Calculated properties

Y2ScMgN [P4/mmm] by r²SCAN -> wavelength (dip in reflectance) 720 nm, reflectance (dip in reflectance) 41 %
Sc6CS2 [P2_1/c] by r²SCAN -> elastic constant (C46) 1.2 GPa
ordered Hf0.25Zr0.75C [Pm-3m] by r²SCAN -> states at the Fermi level per eV per atom of its element (Hf 5d) 0.073, states at the Fermi level per eV per atom of its element (Zr 4d) 0.078, states at the Fermi level per eV per atom of its element (C 2p) 0.16
TiV2Mo6 [C2/m] by r²SCAN -> elastic constant (C46) 28.3 GPa